Calculated properties

With RPBE ΔSCF on r2SCAN+rVV10 geometries, we obtain for a Cl atom (bonded to Si) of intact adsorbed SiMeCl3 on pristine molybdenum (110) substrate (θ = 0.89 nm⁻²) (remark: its lab check passed, but had no case like this; at best metastable, as a reacted form is lower; the hole is probably overscreened in this small cell; a charge-transfer final state, so the main line may lie higher) an EB(Cl 2p3/2) (EF = 0, calibrated to one experimental line) of 200.77 eV. Calculations on an ordered monolayer of the carboxylic acid C7HF5O2 (R-COOH → RCOO* + ½ H2, R = pentafluorophenyl) on pristine (111) facet of Pt (1-molecule cell, 3 molecules/nm²) with optB88-vdW on rev-vdW-DF2 geometries (remark: not checked against measurements; noisy by about 0.05 eV) yield a surface work function prior to functionalisation of 6.00 eV. With transition-state theory on r2SCAN+rVV10, we obtain for the reaction O-GeCl3* + H2O → O-GeCl2(OH)* + HCl (co-reactant's ligand exchange; following O-H* + GeCl4 → O-GeCl3* + HCl; the grafted Ge is bonded to one O of the surface) on α-cristobalite SiO2(101) slab with 4.9 single Si–OH groups per square nanometer of surface (1.63 nm² supercell) (remark: this method missed its lab check on barriers) a log10 of the first-order rate constant in s⁻¹ for barrier crossing from the adsorbed state at 300 °C of 5.2 and a log10 of the first-order rate constant in s⁻¹ for barrier crossing from the adsorbed state at 400 °C of 6.0. Calculations on the N_i–Zr_Al center in wurtzite AlN (charge -1, spin 1/2, about C1 symmetry, nucleus: Al with 5 N at 1.89 to 1.97 Å, 1.89 Å from the atom with the most spin) with PBEsol on HSE06 geometries (remark: this charge is never the stable one; the isotropic part lacks core polarization) yield a ²⁷Al Fermi contact coupling A_iso of -20.1 MHz and a b(²⁷Al) = (A∥ − A_iso)/2 of 2.05 MHz. With binary-encounter-Bethe (BEB) theory on Hartree-Fock orbitals with an ωB97M-V threshold, we obtain for gaseous VPhCl3 (name: trichloro(phenyl)vanadium) (remark: not checked against measurements) a Maxwellian-averaged ionization rate coefficient at an electron temperature of 2 eV of 4.3e-16 m³/s, a Maxwellian-averaged ionization rate coefficient at an electron temperature of 3 eV of 3.9e-15 m³/s, a Maxwellian-averaged ionization rate coefficient at an electron temperature of 5 eV of 2.8e-14 m³/s and a Maxwellian-averaged ionization rate coefficient at an electron temperature of 10 eV of 1.5e-13 m³/s. With RPBE//rev-vdW-DF2, we obtain for O–H bond scission in adsorbed OH on Ru(10-15) with an O precoverage of 8.9 × 10^14 cm⁻² (surface cell area 1.35 nm²) (remark: the layer rearranges into a higher form than its reference, and a lower one may exist; the barrier may be too high, as the path starts above the reactants' lowest state; the search may have missed a lower arrangement of the layer) a reverse activation energy relative to the separately adsorbed products of 0.63 eV. With HISS, we obtain for N_O near the a-Al2O3/a-In3GaZn2O8 interface (a-In3GaZn2O8 side of interface 1, d = 2.4 Å) (remark: one site in one model; the glass itself may hold the carrier; includes a wider rearrangement of the stack; its depth differs with its charge; the same calculation in HSE06 missed its lab check) an Et − Ev (+5/0), a-In3GaZn2O8 of 2.28 eV. Calculations on the reaction Si-N + HBr → Si-Br + H-N of one molecule with one Si-N bond in silicon-rich amorphous SiN:H containing 13 at.% hydrogen (modeled as Si52N56H16) (at one 1.78 Å bond selected for its low-energy transition state, attacked Si coordinated to 3 N and 1 Si, leaving N to 3 Si at 103° and 113° to that bond) with rev-vdW-DF2 on r2SCAN+rVV10 geometries (remark: barely checked against measurements; the glass is a bond-switching model; probably about 0.2 eV too low, to judge by coupled cluster on molecules; next to no barrier is left with zero-point energy; the attacked bond doesn't fully break) yield an activation barrier ΔE‡ referenced to the molecule's most stable precursor state at the bond of 0.05 eV. Calculations on Al1 Lu1 Si1 (Cmcm, #63) with TASK (remark: not checked against measurements) yield an a-axis ρ₀λ figure of merit in the constant-mean-free-path approximation of 12.9 ×10⁻¹⁶ Ω m², a ρ₀λ product along b (constant mean free path approximation) of 32.3 ×10⁻¹⁶ Ω m², a ρ₀λ product along c (constant mean free path approximation) of 20.5 ×10⁻¹⁶ Ω m² and a (ρ₀λ)_avg, average over transport directions, constant mean free path of 19.1 ×10⁻¹⁶ Ω m². With harmonic transition-state theory on RPBE//rev-vdW-DF2, we obtain for the reaction ZrCp2* → Zr(cyclo[CCHCHCHCH])(Cp)* + H* on Al-terminated D023-ZrAl3(110) (remark: an adsorbate's ring lies on the surface, and has nearly left its metal) a log10 of the reverse rate coefficient in s⁻¹ per surface site at 300 °C, for unit coverages of the reacting species of 0.9. With binary-encounter-Bethe (BEB) theory on G0W0 levels//ωB97X-D3(BJ), we obtain for gaseous IrCp(PF3) (name: (cyclopentadienyl)(trifluorophosphine)iridium) (remark: not checked against measurements; a ground state's spin is unsure) a total electron-impact ionization cross section Q_ion(8 eV) of 0.149 Å², a total electron-impact ionization cross section Q_ion(10 eV) of 1.06 Å², a total electron-impact ionization cross section Q_ion(12 eV) of 2.56 Å², a total electron-impact ionization cross section Q_ion(15 eV) of 4.96 Å², a total electron-impact ionization cross section Q_ion(20 eV) of 9.68 Å² and a total electron-impact ionization cross section Q_ion(30 eV) of 17.0 Å². Calculations on interstitial Zn near the interface of amorphous Al2O3 on amorphous InGaZn4O7 (6.9 Å into the amorphous InGaZn4O7 from interface 2, bonded to 4 O at charge +2, Fermi level at the VBM of amorphous InGaZn4O7, against hcp Zn) with HISS (remark: one site in one model; includes a wider rearrangement of the stack; the defect moves or rebonds away from this site; not converged with the cell's size; a hybrid's energy for a metal is a doubtful reference; not checked against measurements) yield an E^f (q = +2) of -6.98 eV. Calculations on the recoil ejection of HfF from the surface of rearranged form of bare monoclinic HfO2(001), then modified (O replaced by 2 F: 8.5 per nm²) (kick along the outward normal to the group HfF as a whole, which has 1 Hf-O and 5 Hf-F bonds to the surface and whose Hf lies 1.57 Å below the highest atom, 1.06 nm² cell at 0 K) with r2SCAN yield a mean partial charge from Bader analysis on the oxygen attached to it before momentum transfer of -1.37 e. Calculations on interstitial O near the interface of Al2O3 on Al0.25Ga0.75N(0001) (3.8 Å into the amorphous Al2O3 from interface 1, the Ga face, (0001), of Al0.25Ga0.75N against Al2O3, bonded to 2 Al + 1 O at charge 0, bonded to 3 Al at charge -2) with HSE06 (remark: one site in one model; this method missed its lab check) yield an effective correlation energy U (negative for negative-U behavior), charge state -1 of -0.33 eV. With r2SCAN, we obtain for an In atom (neighbours O at 2.01, 2.04, 2.18, 2.28 and 2.31 Å; nearest metal Zn at 3.06 Å; 2.42 Å from the defect) at an O vacancy (charge +2; the missing O was bonded to 3 In and 1 Zn; nearest metals Zn at 2.1 Å, In at 2.4 Å, In at 2.5 Å, In at 2.6 Å and In at 3.1 Å) in a-InZnO (In:Zn = 5:1) (remark: not checked against measurements; a learned potential made the glass; without the cell's charged background, about 0.2 eV higher per unit of positive charge; with the core hole its sign may differ) an initial-state In 1s core-level binding energy shift relative to the In average in the defect-free film of 0.32 eV and an initial-state ΔBE(In 1s) vs. the same atom without the defect of 0.52 eV. Calculations on perovskite SrTiO3 with 2 Bi for Sr and 2 Sc for Ti in 8 formula units (one quasi-random cell, stress-free, space group Cc, pseudocubic axes a ≤ b ≤ c) with PBEsol (remark: not checked against measurements; omits the quantum motion that keeps real SrTiO3 non-polar; includes local shifts around the defects) yield an average a-axis polar displacement of titanium atoms of 0.093 Å, an average polar displacement of Ti along b of 0.097 Å and a mean polar off-centring of titanium along the c axis of 0.097 Å. Calculations on In_ad on free-standing ML GaS with rev-vdW-DF2 (remark: not checked against measurements) yield a formation energy in the neutral charge state (μ_In from bulk In) of 1.45 eV. With r2SCAN, we obtain for interstitial H in amorphous In-Ga-Sn-Zn oxide (In:Ga:Sn:Zn = 2:1:1:2) (145-atom sample no. 1) (remark: a learned potential made the glass; not checked against measurements; the RPA puts such levels lower in energy) a depth of the (+1/-1) level below the conduction band edge with each charge state at its most stable site and only the hydride counted at -1 of -1.30 eV. Calculations on an In atom (bonded to 4 O at 2.01 to 2.07 Å) in amorphous In-Ga oxide (In:Ga = 1:5) (defect-free, quenched sample 7) with r2SCAN with semicore states (remark: such values missed their lab check, which had only other elements; a learned potential made the glass; the sign means little, as η is near 1) yield a C_Q(¹¹⁵In) of -337 MHz. Calculations on Mn replacing Si at the (101) twin boundary in C54-phase TiSi2 (in place of one silicon atom 2.0 Å off the boundary plane, one impurity atom per 0.80 nm², indexed with a < b < c) with r2SCAN (remark: not checked against measurements) yield a segregation energy relative to a substitutional site in bulk TiSi2 (negative = favorable segregation) of -0.56 eV. With r2SCAN+rVV10, we obtain for Ru(acac)3 adsorbed on Si0.5Ge0.5(100)-(2×1), with one H on each dimer atom (not dissociated, surface concentration 0.41E14 cm-2) (remark: not checked against measurements; one random arrangement of the alloy) an adsorption energy E_ads (negative = exothermic) of -0.68 eV. With ωB97X-D3(BJ), we obtain for gaseous ScH(tBu)2⁻ (doublet, rearranged, anion of: bis(tert-butyl)hydridoscandium) a shortest d(Sc–H) of 1.919 Å and a shortest d(Sc–C) of 2.254 Å. Calculations on an ordered monolayer of the phosphonic acid C6H7O3P (R-PO(OH)2 → RPO3H* + H*, R = phenyl, H* on a surface anion) on clean hexagonal La2O3(0001) (2-molecule cell, 2.99 molecules/nm²) with r2SCAN+rVV10 on rev-vdW-DF2 geometries (remark: this kind of calculation missed its lab check; such changes were mostly too negative; protons moved, so the layer isn't quite the equation's product; includes a rearrangement of the surface) yield a work function change upon coating (vacuum level shift, no band bending) of -0.55 eV. Calculations on the etch step (*O)2Si(OH)2 + H2O(g) + H2O(g) → (*O)Si(OH)3 + *OH + H2O(g) (H2O breaking the Si-O back bond, with a second H2O as the proton's relay; once the site has reacted with 1 H2O) on amorphous Si2N2O with 1.7 NH2, 3.4 OH and 3.4 NH per nm² (at the Si that starts bonded to O at 1.61, O at 1.62, O at 1.64 and O at 1.65 Å, whose 1.65 Å bond breaks, 1.18 nm² cell) with HSE06-D3(BJ)//r2SCAN+rVV10 (remark: not checked against measurements; a better way to the gas may need less; its edge-sharing tetrahedra may be unusually reactive; one patch of a glass that a learned potential made; one site of one small amorphous model; the reference surface relaxed to a lower form; the surface is metastable, as it has a lower form) yield a desorption energy E_des of the volatile product of 0.40 eV. With ωB97X-D3(BJ), we obtain for the reactant complex of the gas-phase protolysis Sc(acac)3 + CH3OH → Sc(CH3O)(acac)2 + Hacac (singlet; Hacac: acetylacetone (enol), acac: acetylacetonate) an entropy change from the isolated reactants at 298 K and 1 bar of -150.1 J/(mol K) and a q_Hirshfeld (first reactant fragment) of 0.06 e. With r2SCAN+rVV10, we obtain for a substrate-free ZrO2 film 6 cation layers thick, cut parallel to the (-111) plane of the monoclinic P21/c crystal (with 2 H2O taken up on each face, doped with 1 La for Zr and 1 interstitial H per 44 Å² cell, dopants in the second cation layer) (remark: not checked against measurements; sensitive to the arrangement of H; the k-mesh can miss a band edge) an ionisation energy I for the face near the dopant sites of 6.39 eV, a far-side ionization potential (IP) of 6.63 eV, an EEA at the dopant-side face of 2.16 eV, an electron affinity Eea of the film face away from the dopants of 2.40 eV and a calculated E_gap (counting any surface states) of 4.23 eV. With r2SCAN with semicore states, we obtain for an O atom (bonded to 2 Ga and 1 Zn at 1.84 to 1.98 Å) in a-GaZnO (Ga:Zn = 2:1) (defect-free, melt-quenched sample 4) (remark: such values missed their lab check; a learned potential made the glass) a ¹⁷O quadrupolar coupling constant C_Q of -2.05 MHz. Calculations on an O atom (bonded to 4 In; 3.25 Å from the defect) at an O vacancy with one H 3.1 Å away (charge -1; as H on metal; the missing O was bonded to 4 In; the metals nearest to the vacant site are In at 1.7 Å, In at 1.9 Å, In at 2.2 Å, In at 3.1 Å and In at 3.7 Å) in a-InGaZnO (In:Ga:Zn = 10:1:1) with HSE06 on r2SCAN geometries (remark: such values missed their lab check; a learned potential made the glass; it may ionize in a larger cell; metals trap two of the electrons, and in HSE06 such forms are almost never as stable as charge +1) yield a ¹⁷O quadrupolar coupling constant C_Q of -2.07 MHz. With ωB97X-D3(BJ), we obtain for the TS of the protolysis TaCl5(g) + HBr(g) → TaBrCl4(g) + HCl(g) (via the spin-singlet route) a breaking Ta–Cl bond length of 2.54 Å, an order of the breaking tantalum-chlorine bond from Mayer analysis of 0.63, a breaking H–Br bond length of 1.66 Å, an order of the breaking hydrogen-bromine bond from Mayer analysis of 0.50, a distance between the Ta and Br atoms of the bond being made of 2.72 Å and a MBO(Ta···Br) for the bond being formed of 0.57. Calculations on the first intermediate of F⁻ attack on the Si-N bond of the silicon nitride cluster model Si(NH2)3-NH2 in aqueous solution (4 further explicit waters, etchant at 1 mol/L, associative path; at this point: adduct) with B3LYP-D4/C-PCM yield an interatomic distance r(Si-N) for the bond to the departing group of 1.777 Å, a Si–F bond distance (new bond) of 1.790 Å and a bond angle between the newly attached and departing groups of 88 deg. Calculations on a Ti atom (bonded to 1 O at 2.04 Å, 1 C at 2.07 Å and 4 N at 2.08 to 2.26 Å; bonded to the added C; in the electrode's outer plane) at C on N's site (in the electrode's outer plane) in a stack of TiN(001)/monoclinic HfO2(010)/TiN(001) capacitor with LAK ΔSCF on r2SCAN geometries (remark: atoms' shifts narrowly missed their lab check; one small model of the interface; the stack has a lower, rebuilt form) yield a Ti 2p3/2 core-electron binding energy (CEBE) from the Fermi level, with one-line calibration to experiment of 455.45 eV and a ΔBE of Ti 2p (reference: mean line inside the electrode, defect absent) of 0.48 eV. Calculations on an O atom (bonded to 1 In, 1 Ga and 1 Zn; 3.53 Å from the defect) at an O vacancy holding two H (charge +2; as one H on metal and a hydroxyl; the missing O was bonded to 1 In, 1 Ga and 2 Zn; nearest metals Zn at 1.9 Å, Zn at 2.0 Å, Ga at 2.2 Å, In at 2.4 Å and Ga at 3.5 Å) in a-InGaZnO (In:Ga:Zn = 1:4:1) with r2SCAN (remark: not checked against measurements; a learned potential made the glass; the structure isn't a minimum in HSE06; without the cell's charged background, about 0.2 eV higher per unit of positive charge; with the core hole its sign may differ) yield an initial-state O 1s core-level binding energy shift relative to the O average in the defect-free film of -0.37 eV and an initial-state ΔBE(O 1s) vs. the same atom without the defect of 0.01 eV.